Simulation summary

Q: What does r2SCAN+D4 give for GaAl3BAs5 [R3m]?
A: The electron band mass is 0.12 m_0.

Task: estimate the r2SCAN+D3(BJ) result for HgPF6Br [P1] (remark: doubtful).
Answer: hole conductivity effective mass (directional harmonic mean) 5.714 m_0

Q: What does TM give for Hf3ScGe4Sb4 [I4mm] (remark: doubtful)?
A: The mean density of states in a window of roughly ±0.4 eV centred on EF is 0.395 states/eV per atom.

Task: estimate the GGA-PBEsol result for a neutral missing Zn atom (V_{Zn}) in Mg3ZnO4 [P-43m] (32-atom host supercell, chemical potentials taken from the elemental phases).
Answer: formation enthalpy 6.38 eV

Q: What does HSE give for B4P3N [Imm2] (remark: doubtful: it includes the strain energy of another functional's geometry)?
A: The ΔE_mix vs. Fmm2 BN and Fmm2 BP is 186.1 meV atom⁻¹.

Q: What does r²SCAN give for Nb2Mn3Pt [R-3m]?
A: The mean density of states in a window of roughly ±0.4 eV centred on EF is 0.952 states/eV per atom.

Q: What does HSE give for a neutral Br vacancy (site 2 of 2) in NaLiSn2Br6 [R3] (30-atom cell)?
A: The calculated largest Eg near the Fermi energy is 1.191 eV, the calculated highest occupied to lowest unoccupied eigenvalue gap is 1.014 eV, the net μ_spin per cell is 1 Bohr magnetons and the maximum local spin moment is 0.273 Bohr magnetons.

Q: What does r2SCAN+rVV10 give for substitutional Si on the As site (Si_{As}) (site 2 of 2) in Cs2As3 [Fmmm] (substitution level 1/18)?
A: The net μ_spin per cell is 1 Bohr magnetons and the maximum local spin moment is 0.172 Bohr magnetons.